DFT results

Q: What does PET-OMAD-S (machine-learned potential) give for Al$_{2}$AsSb (No. 156)?
A: The average volume per atom is 25.9 Å^3/atom.

Task: estimate the AM05 result for MgCdCu (No. 129).
Answer: average volume per atom 17.0 Å^3/atom